Formula, Case, Theory, Shortest bond from adsorbate C to surface Mo [Å]
CO adsorbed on bare Mo(110), "coverage 0.89 per nm², intact", rev-vdW-DF2, 1.97